DFT results

According to r2SCAN, O_i in an m-HfO<sub>2</sub>(010) stack between TiN(001) electrodes with 3.7 O/nm² in excess (6.7 Å from the electrode's outer plane at interface 1, in the monoclinic HfO2, 9.4×10¹³ per cm²) (remark: one site in one model) has a charge state at the electrode Fermi level of -2 e, a Bader charge transfer from defect to electrode, in electrons gained by the electrode of -0.83, a Bader charge on O of -1.35 e and an O–Hf bond length, the shortest bond of the O atom of 2.100 angstrom.